Relaxed structures from a DFT study of AlH(CH3) adsorbed on Al-terminated γ-TiAl(110) precovered with 8.8 Cl per nm²

They can include metastable forms and reference structures, such as a clean host or a free molecule. Learned potentials proposed many of the starting structures, and made any amorphous part.

A slab (Al49CCl12H4Ti36), relaxed in rev-vdW-DF2 with the first 48 atoms held:
102
Lattice="12.1905 0 0 -4.0635 11.2331 0 0 0 27.5" pbc="T T F"
Al 0 1.404 6
Al 4.064 1.404 6
Al 8.127 1.404 6
Al 0 4.212 6
Al 4.064 4.212 6
Al 8.127 4.212 6
Al 0 7.021 6
Al 4.064 7.021 6
Al 8.127 7.021 6
Al 0 9.829 6
Al 4.064 9.829 6
Al 8.127 9.829 6
Ti 2.032 0 7.404
Ti 6.095 0 7.404
Ti 10.159 0 7.404
Ti 2.032 2.808 7.404
Ti 6.095 2.808 7.404
Ti 10.159 2.808 7.404
Ti -2.032 5.617 7.404
Ti 2.032 5.617 7.404
Ti 6.095 5.617 7.404
Ti -2.032 8.425 7.404
Ti 2.032 8.425 7.404
Ti 6.095 8.425 7.404
Al 0 1.404 8.808
Al 4.064 1.404 8.808
Al 8.127 1.404 8.808
Al 0 4.212 8.808
Al 4.064 4.212 8.808
Al 8.127 4.212 8.808
Al 0 7.021 8.808
Al 4.064 7.021 8.808
Al 8.127 7.021 8.808
Al 0 9.829 8.808
Al 4.064 9.829 8.808
Al 8.127 9.829 8.808
Ti 2.032 0 10.212
Ti 6.095 0 10.212
Ti 10.159 0 10.212
Ti 2.032 2.808 10.212
Ti 6.095 2.808 10.212
Ti 10.159 2.808 10.212
Ti -2.032 5.617 10.212
Ti 2.032 5.617 10.212
Ti 6.095 5.617 10.212
Ti -2.032 8.425 10.212
Ti 2.032 8.425 10.212
Ti 6.095 8.425 10.212
Al 8.142 1.405 11.533
Al 4.072 4.17 11.58
Al 8.133 4.27 11.553
Al 4.082 7.001 11.579
Al 4.057 9.806 11.565
Al -0.031 1.424 11.697
Al 4.029 1.381 11.713
Al -0.03 4.237 11.713
Al 0.034 6.992 11.729
Al 8.121 7.081 11.668
Al 0 9.821 11.727
Al 8.117 9.828 11.709
Ti 6.205 2.828 12.809
Ti 5.955 11.219 12.938
Ti 6.212 0.013 12.974
Ti 10.05 2.884 13.014
Ti 2.229 5.559 13.018
Ti 6.114 5.632 12.982
Ti 10.004 5.638 13.035
Ti 2.158 8.373 13.031
Ti 1.949 0.006 13.137
Ti 1.981 2.844 13.055
Ti -1.975 8.4 13.08
Ti 5.974 8.421 13.063
Al 4.369 4.163 14.317
Al 8.091 1.424 14.398
Al 7.952 4.225 14.451
Al 4.123 6.957 14.524
Al 4.041 9.837 14.499
Al 11.397 1.348 14.738
Al 4.899 1.445 14.663
Al 7.298 9.826 14.815
Al 0.936 9.909 14.828
Al 0.977 7.148 14.913
Al 7.183 7 14.981
Cl 1.635 1.541 15.107
Cl -1.401 6.82 15.114
Cl -2.443 9.712 15.113
Al -1.273 3.97 15.226
Cl 1.204 4.673 15.172
Cl 7.887 2.664 16.383
Cl 4.33 2.839 16.395
H 1.258 7.196 16.613
Cl 7.23 11.224 16.712
Cl 3.992 6.618 16.892
Cl 3.79 9.868 16.945
Cl 7.799 7.018 17.043
Cl 0.474 9.828 17.055
Cl -1.273 4.214 17.355
Al 2.349 8.172 17.54
C 2.112 7.994 19.456
H 1.281 7.308 19.679
H 3.022 7.591 19.927
H 1.884 8.966 19.917

A slab (Al49CCl12H4Ti36), relaxed in rev-vdW-DF2 with the first 48 atoms held:
102
Lattice="12.1905 0 0 -4.0635 11.2331 0 0 0 27.5" pbc="T T F"
Al 0 1.404 6
Al 4.064 1.404 6
Al 8.127 1.404 6
Al 0 4.212 6
Al 4.064 4.212 6
Al 8.127 4.212 6
Al 0 7.021 6
Al 4.064 7.021 6
Al 8.127 7.021 6
Al 0 9.829 6
Al 4.064 9.829 6
Al 8.127 9.829 6
Ti 2.032 0 7.404
Ti 6.095 0 7.404
Ti 10.159 0 7.404
Ti 2.032 2.808 7.404
Ti 6.095 2.808 7.404
Ti 10.159 2.808 7.404
Ti -2.032 5.617 7.404
Ti 2.032 5.617 7.404
Ti 6.095 5.617 7.404
Ti -2.032 8.425 7.404
Ti 2.032 8.425 7.404
Ti 6.095 8.425 7.404
Al 0 1.404 8.808
Al 4.064 1.404 8.808
Al 8.127 1.404 8.808
Al 0 4.212 8.808
Al 4.064 4.212 8.808
Al 8.127 4.212 8.808
Al 0 7.021 8.808
Al 4.064 7.021 8.808
Al 8.127 7.021 8.808
Al 0 9.829 8.808
Al 4.064 9.829 8.808
Al 8.127 9.829 8.808
Ti 2.032 0 10.212
Ti 6.095 0 10.212
Ti 10.159 0 10.212
Ti 2.032 2.808 10.212
Ti 6.095 2.808 10.212
Ti 10.159 2.808 10.212
Ti -2.032 5.617 10.212
Ti 2.032 5.617 10.212
Ti 6.095 5.617 10.212
Ti -2.032 8.425 10.212
Ti 2.032 8.425 10.212
Ti 6.095 8.425 10.212
Al 8.14 1.428 11.552
Al 4.058 4.153 11.63
Al 8.114 4.235 11.58
Al 4.087 6.996 11.56
Al 8.113 7.049 11.629
Al 4.079 9.81 11.557
Al 0 1.439 11.714
Al 4.048 1.372 11.7
Al -0.029 4.257 11.726
Al 0.028 7.012 11.745
Al 0.005 9.797 11.744
Al 8.14 9.852 11.678
Ti 10.057 0.03 12.942
Ti 6.131 2.781 12.939
Ti 6.044 8.412 12.935
Ti 2.184 11.223 12.912
Ti 10.071 2.885 13.037
Ti 2.213 5.614 13.018
Ti 6.073 5.573 12.956
Ti 2.015 -0.001 13.125
Ti 1.992 2.849 13.06
Ti 9.954 5.644 13.067
Ti -2.074 8.406 13.109
Ti 2.217 8.361 13.082
Al 8.093 1.401 14.41
Al 4.244 6.976 14.439
Al 4.178 9.829 14.443
Al 7.992 4.204 14.46
Al 7.583 9.839 14.455
Al 4.805 1.365 14.695
Al 7.395 7.008 14.702
Al 4.933 4.167 14.872
Al 1.265 9.919 14.949
Al 11.078 1.295 14.964
Cl 1.441 4.43 15.026
Cl -1.323 6.865 15.044
Cl 2.445 1.504 15.092
Al -1.222 4.015 15.186
Al 1.248 7.226 15.174
Cl -2.374 9.779 15.191
H 4.278 6.907 16.203
Cl 7.893 2.625 16.415
Cl 0.799 11.174 16.772
Cl 4.515 9.78 16.935
Cl 11.678 0.723 16.964
Cl 4.458 4.114 16.984
Cl 7.199 7.25 17.083
Cl -1.209 4.385 17.281
Cl 1.386 7.095 17.312
Al 4.96 7.649 17.5
C 4.609 7.236 19.355
H 4.805 6.173 19.555
H 3.56 7.449 19.605
H 5.252 7.839 20.014

A slab (Al49CCl12H4Ti36), relaxed in rev-vdW-DF2 with the first 48 atoms held:
102
Lattice="12.1905 0 0 -4.0635 11.2331 0 0 0 27.5" pbc="T T F"
Al 0 1.404 6
Al 4.064 1.404 6
Al 8.127 1.404 6
Al 0 4.212 6
Al 4.064 4.212 6
Al 8.127 4.212 6
Al 0 7.021 6
Al 4.064 7.021 6
Al 8.127 7.021 6
Al 0 9.829 6
Al 4.064 9.829 6
Al 8.127 9.829 6
Ti 2.032 0 7.404
Ti 6.095 0 7.404
Ti 10.159 0 7.404
Ti 2.032 2.808 7.404
Ti 6.095 2.808 7.404
Ti 10.159 2.808 7.404
Ti -2.032 5.617 7.404
Ti 2.032 5.617 7.404
Ti 6.095 5.617 7.404
Ti -2.032 8.425 7.404
Ti 2.032 8.425 7.404
Ti 6.095 8.425 7.404
Al 0 1.404 8.808
Al 4.064 1.404 8.808
Al 8.127 1.404 8.808
Al 0 4.212 8.808
Al 4.064 4.212 8.808
Al 8.127 4.212 8.808
Al 0 7.021 8.808
Al 4.064 7.021 8.808
Al 8.127 7.021 8.808
Al 0 9.829 8.808
Al 4.064 9.829 8.808
Al 8.127 9.829 8.808
Ti 2.032 0 10.212
Ti 6.095 0 10.212
Ti 10.159 0 10.212
Ti 2.032 2.808 10.212
Ti 6.095 2.808 10.212
Ti 10.159 2.808 10.212
Ti -2.032 5.617 10.212
Ti 2.032 5.617 10.212
Ti 6.095 5.617 10.212
Ti -2.032 8.425 10.212
Ti 2.032 8.425 10.212
Ti 6.095 8.425 10.212
Al 8.113 1.423 11.597
Al 4.075 4.165 11.6
Al 8.126 4.22 11.591
Al 4.063 7.003 11.555
Al 8.144 7.078 11.617
Al 4.049 9.837 11.561
Al 0.001 1.411 11.703
Al 4.072 1.41 11.702
Al -0.04 4.214 11.699
Al 0.024 6.982 11.685
Al 0.008 9.814 11.689
Al 8.151 9.854 11.682
Ti 6.097 5.639 12.905
Ti 6.023 8.469 12.872
Ti 10.057 0.003 13.012
Ti 2.167 5.585 13.012
Ti 10.026 5.644 13.039
Ti 2.089 8.36 12.99
Ti 2.097 11.221 13.004
Ti 2.061 0.026 13.054
Ti 1.98 2.842 13.077
Ti 10.069 2.797 13.08
Ti 6.173 2.853 13.089
Ti -1.946 8.375 13.055
Al 4.205 4.291 14.306
Al 8.103 4.268 14.321
Al 4.164 7.031 14.363
Al 7.793 6.986 14.396
Al 4.049 9.821 14.391
Al 7.966 1.387 14.471
Al 4.785 1.359 14.785
Al 1.05 9.867 14.946
Al 7.362 9.877 14.929
Cl 1.207 4.339 15.014
Cl -2.404 9.783 14.976
Cl 2.398 1.475 15.101
Cl -1.243 6.841 15.072
Al -1.196 4.02 15.18
Al 1.257 7.159 15.201
Al 10.546 1.33 15.322
Al 5.999 3.612 16.003
H 4.397 4.36 16.024
Cl 4.257 8.594 16.355
Cl 7.674 8.006 16.451
Cl 8.612 1.345 16.733
Cl 11.746 0.176 16.855
Cl 0.261 9.776 16.95
Cl 5.124 1.753 17.058
H 8.101 4.759 17.175
Cl 1.552 6.609 17.244
Cl -1.332 4.202 17.311
C 7.038 4.565 17.382
H 6.546 5.528 17.592
H 6.998 3.944 18.291

A slab (Al49CCl12H4Ti36), relaxed in rev-vdW-DF2 with the first 48 atoms held:
102
Lattice="12.1905 0 0 -4.0635 11.2331 0 0 0 27.5" pbc="T T F"
Al 0 1.404 6
Al 4.064 1.404 6
Al 8.127 1.404 6
Al 0 4.212 6
Al 4.064 4.212 6
Al 8.127 4.212 6
Al 0 7.021 6
Al 4.064 7.021 6
Al 8.127 7.021 6
Al 0 9.829 6
Al 4.064 9.829 6
Al 8.127 9.829 6
Ti 2.032 0 7.404
Ti 6.095 0 7.404
Ti 10.159 0 7.404
Ti 2.032 2.808 7.404
Ti 6.095 2.808 7.404
Ti 10.159 2.808 7.404
Ti -2.032 5.617 7.404
Ti 2.032 5.617 7.404
Ti 6.095 5.617 7.404
Ti -2.032 8.425 7.404
Ti 2.032 8.425 7.404
Ti 6.095 8.425 7.404
Al 0 1.404 8.808
Al 4.064 1.404 8.808
Al 8.127 1.404 8.808
Al 0 4.212 8.808
Al 4.064 4.212 8.808
Al 8.127 4.212 8.808
Al 0 7.021 8.808
Al 4.064 7.021 8.808
Al 8.127 7.021 8.808
Al 0 9.829 8.808
Al 4.064 9.829 8.808
Al 8.127 9.829 8.808
Ti 2.032 0 10.212
Ti 6.095 0 10.212
Ti 10.159 0 10.212
Ti 2.032 2.808 10.212
Ti 6.095 2.808 10.212
Ti 10.159 2.808 10.212
Ti -2.032 5.617 10.212
Ti 2.032 5.617 10.212
Ti 6.095 5.617 10.212
Ti -2.032 8.425 10.212
Ti 2.032 8.425 10.212
Ti 6.095 8.425 10.212
Al 8.115 1.425 11.55
Al 8.103 4.235 11.564
Al 4.073 6.991 11.591
Al 8.138 7.083 11.641
Al 4.04 9.788 11.55
Al -0.004 1.392 11.748
Al 4.061 1.418 11.684
Al -0.03 4.222 11.709
Al 4.065 4.187 11.669
Al 0.018 6.992 11.688
Al 0.009 9.803 11.687
Al 8.175 9.859 11.73
Ti 6.196 0.002 12.913
Ti 5.899 11.191 12.911
Ti 6.172 2.814 13.008
Ti 10.025 2.846 13.013
Ti 2.104 5.605 13.02
Ti 6.139 5.643 12.991
Ti 10.021 5.61 12.97
Ti 6.075 8.463 12.986
Ti 2.143 0.024 13.127
Ti 2.002 2.842 13.064
Ti -1.953 8.368 13.061
Ti 2.116 8.365 13.053
Al 4.196 6.976 14.297
Al 8.098 1.403 14.43
Al 8.017 4.241 14.413
Al 3.964 9.814 14.414
Al 11.296 1.292 14.685
Al 0.662 9.89 14.698
Al 4.849 1.427 14.765
Al -0.995 4.002 14.949
Al 5.027 4.238 14.933
Al 7.246 7.067 14.924
Cl -1.536 6.716 15.019
Cl 2.409 1.574 15.124
Cl 1.337 4.489 15.136
Cl -1.763 9.749 15.1
Al 6.594 9.796 15.199
Al 1.51 7.373 15.304
H 8.046 4.442 16.174
Cl 11.786 0.091 16.619
Cl 4.911 0.015 16.664
Cl 4.775 9.509 16.682
Cl 8.269 1.575 16.981
Cl 7.771 7.175 17.035
Cl 4.603 4.245 17.054
Cl -1.34 4.108 17.274
Cl 1.376 7.106 17.407
Al 8.596 3.705 17.532
C 8.041 4.169 19.326
H 6.943 4.129 19.393
H 8.362 5.187 19.586
H 8.46 3.468 20.063

A slab (Al49CCl12H4Ti36), relaxed in rev-vdW-DF2 with the first 48 atoms held:
102
Lattice="12.1905 0 0 -4.0635 11.2331 0 0 0 27.5" pbc="T T F"
Al 0 1.404 6
Al 4.064 1.404 6
Al 8.127 1.404 6
Al 0 4.212 6
Al 4.064 4.212 6
Al 8.127 4.212 6
Al 0 7.021 6
Al 4.064 7.021 6
Al 8.127 7.021 6
Al 0 9.829 6
Al 4.064 9.829 6
Al 8.127 9.829 6
Ti 2.032 0 7.404
Ti 6.095 0 7.404
Ti 10.159 0 7.404
Ti 2.032 2.808 7.404
Ti 6.095 2.808 7.404
Ti 10.159 2.808 7.404
Ti -2.032 5.617 7.404
Ti 2.032 5.617 7.404
Ti 6.095 5.617 7.404
Ti -2.032 8.425 7.404
Ti 2.032 8.425 7.404
Ti 6.095 8.425 7.404
Al 0 1.404 8.808
Al 4.064 1.404 8.808
Al 8.127 1.404 8.808
Al 0 4.212 8.808
Al 4.064 4.212 8.808
Al 8.127 4.212 8.808
Al 0 7.021 8.808
Al 4.064 7.021 8.808
Al 8.127 7.021 8.808
Al 0 9.829 8.808
Al 4.064 9.829 8.808
Al 8.127 9.829 8.808
Ti 2.032 0 10.212
Ti 6.095 0 10.212
Ti 10.159 0 10.212
Ti 2.032 2.808 10.212
Ti 6.095 2.808 10.212
Ti 10.159 2.808 10.212
Ti -2.032 5.617 10.212
Ti 2.032 5.617 10.212
Ti 6.095 5.617 10.212
Ti -2.032 8.425 10.212
Ti 2.032 8.425 10.212
Ti 6.095 8.425 10.212
Al 8.137 1.413 11.572
Al 4.058 4.164 11.614
Al 8.12 4.234 11.589
Al 4.073 6.994 11.581
Al 8.122 7.058 11.606
Al 4.081 9.82 11.558
Al -0.006 1.416 11.681
Al 4.053 1.388 11.691
Al -0.046 4.249 11.678
Al 0.035 7.016 11.702
Al 0.003 9.813 11.691
Al 8.145 9.848 11.688
Ti 6.014 8.445 12.9
Ti 2.162 11.177 12.937
Ti 10.085 0.026 13.009
Ti 6.174 2.772 12.981
Ti 1.893 2.888 13.05
Ti 2.157 5.615 13.025
Ti 6.064 5.586 13.037
Ti 10.033 5.648 13.024
Ti 2.038 0.026 13.052
Ti 10.084 2.833 13.063
Ti -1.985 8.386 13.064
Ti 2.155 8.4 13.095
Al 4.25 4.075 14.321
Al 8.069 4.234 14.311
Al 7.874 7.011 14.324
Al 7.985 1.392 14.433
Al 4.239 9.834 14.425
Al 4.152 7.016 14.461
Al 4.708 1.326 14.65
Al 7.445 9.972 14.863
Cl 2.314 1.527 15.033
Cl 1.189 4.439 15.039
Cl -2.275 9.803 15.023
Cl -1.247 6.861 15.065
Al -1.214 4.053 15.185
Al 1.19 7.227 15.212
Al 10.55 1.37 15.31
Al 1.698 9.91 15.309
Al 5.826 5.58 15.974
H 4.635 6.848 16.15
Cl 7.586 8.18 16.395
Cl 4.1 4.04 16.643
Cl 4.715 0.142 16.741
Cl 8.589 1.636 16.684
Cl 3.6 9.673 16.703
Cl 11.741 0.279 16.87
Cl -1.34 4.302 17.311
Cl 1.301 6.982 17.338
H 8.061 5.549 17.391
C 7.016 5.228 17.505
H 7.009 4.143 17.698
H 6.601 5.731 18.395

A slab (Al48Cl12Ti36), relaxed in rev-vdW-DF2 with the first 48 atoms held:
96
Lattice="12.1905 0 0 -4.0635 11.2331 0 0 0 27.5" pbc="T T F"
Al 0 1.404 6
Al 4.064 1.404 6
Al 8.127 1.404 6
Al 0 4.212 6
Al 4.064 4.212 6
Al 8.127 4.212 6
Al 0 7.021 6
Al 4.064 7.021 6
Al 8.127 7.021 6
Al 0 9.829 6
Al 4.064 9.829 6
Al 8.127 9.829 6
Ti 2.032 0 7.404
Ti 6.095 0 7.404
Ti 10.159 0 7.404
Ti 2.032 2.808 7.404
Ti 6.095 2.808 7.404
Ti 10.159 2.808 7.404
Ti -2.032 5.617 7.404
Ti 2.032 5.617 7.404
Ti 6.095 5.617 7.404
Ti -2.032 8.425 7.404
Ti 2.032 8.425 7.404
Ti 6.095 8.425 7.404
Al 0 1.404 8.808
Al 4.064 1.404 8.808
Al 8.127 1.404 8.808
Al 0 4.212 8.808
Al 4.064 4.212 8.808
Al 8.127 4.212 8.808
Al 0 7.021 8.808
Al 4.064 7.021 8.808
Al 8.127 7.021 8.808
Al 0 9.829 8.808
Al 4.064 9.829 8.808
Al 8.127 9.829 8.808
Ti 2.032 0 10.212
Ti 6.095 0 10.212
Ti 10.159 0 10.212
Ti 2.032 2.808 10.212
Ti 6.095 2.808 10.212
Ti 10.159 2.808 10.212
Ti -2.032 5.617 10.212
Ti 2.032 5.617 10.212
Ti 6.095 5.617 10.212
Ti -2.032 8.425 10.212
Ti 2.032 8.425 10.212
Ti 6.095 8.425 10.212
Al 8.116 1.425 11.56
Al 8.101 4.235 11.572
Al 4.082 7.003 11.585
Al 8.136 7.078 11.649
Al 4.048 9.79 11.556
Al 4.052 1.414 11.674
Al -0.034 4.218 11.702
Al 4.064 4.186 11.654
Al 0.018 6.985 11.682
Al 0.006 9.799 11.679
Al 8.173 9.86 11.734
Al -0.006 1.399 11.762
Ti 2.121 11.228 12.905
Ti 5.901 11.202 12.93
Ti 6.135 2.807 12.981
Ti 10.03 2.846 13.044
Ti 2.131 5.611 12.997
Ti 6.116 5.642 12.992
Ti 10.014 5.599 12.987
Ti 2.102 8.361 13.041
Ti 6.087 8.465 13.007
Ti 2.148 0.014 13.121
Ti 2.004 2.855 13.056
Ti -1.952 8.369 13.05
Al 7.995 4.233 14.339
Al 4.18 6.991 14.298
Al 3.942 9.813 14.412
Al 8.038 1.402 14.514
Al 0.67 9.873 14.713
Al 4.834 1.419 14.777
Al 11.074 1.316 14.866
Al 5.005 4.23 14.939
Cl 1.391 4.466 15.013
Cl -1.496 6.725 15
Al 7.212 7.022 14.972
Cl 2.397 1.556 15.101
Cl -1.791 9.74 15.087
Al -1.269 4.008 15.19
Al 6.547 9.768 15.249
Al 1.409 7.291 15.251
Cl 0.818 11.215 16.647
Cl 11.728 0.063 16.674
Cl 8.07 1.833 16.675
Cl 4.705 9.54 16.68
Cl 4.432 4.251 17.001
Cl 7.754 7.03 17.049
Cl -1.218 4.206 17.3
Cl 1.37 7.105 17.354
